Simulation summary

According to r²SCAN molecular dynamics, the recoil ejection of MoCl from the surface of clean Mo(100) + 1.3 Cl/nm² (recoil of 8.232 eV along the outward normal given to the entire MoCl group with the ligands it shares with neighbours, 9 Mo–Mo and 1 Cl–Mo surface bonds, Mo 2.11 Å beneath the top atom, cell area 0.79 nm², 0 K, one trajectory) has a normal translational energy of MoCl at t = 171.19 fs of 0.87 eV, a normal translational energy of MoCl at t = 220.31 fs of 0.51 eV and a normal translational energy of MoCl at t = 287.29 fs of 0.33 eV.